According to MACE-MPA-0 (machine-learned potential), CdHgPCl (Pmm2, #25) (+2.4% biaxial strain parallel to (010)) has a lowest optical phonon at the zone centre (negative if imaginary) of 45.32 cm⁻¹. At the PET-OMat-S (machine-learned potential) level, Co3Pt2Pd3 (P4mm, #99) shows a lowest optical phonon at the zone centre (negative if imaginary) of 77.20 cm⁻¹. At the MACE-MPA-0+D3(BJ) (machine-learned potential) level, ScGaAl2O6 (R3, #146) shows a lowest optical phonon at the zone centre (negative if imaginary) of 190.6 cm⁻¹. According to PET-OMat-S (machine-learned potential), La2ZnSiO6 (P4/mmm, #123) has a lowest optical phonon at the zone centre (negative if imaginary) of -210.1 cm⁻¹. According to MACE-MPA-0 (machine-learned potential), cubic ReO3 (Pm-3m) (-1% uniaxial strain along [001]) has a lowest optical phonon at the zone centre (negative if imaginary) of 219.5 cm⁻¹. According to DFT-PBE, ordered Hf0.5Zr0.5N (P4/mmm, #123) (ε_biax = +1.6% in the (001) plane, all other strains zero) has a lowest optical phonon at the zone centre (negative if imaginary) of 165.2 cm⁻¹. According to PBE+D3(BJ), Pb2In (I4/mmm, #139) has a lowest optical phonon at the zone centre (negative if imaginary) of 65.16 cm⁻¹. At the DFT-PBE level, rutile WO2 (P42/mnm) shows a lowest optical phonon at the zone centre (negative if imaginary) of 136.2 cm⁻¹.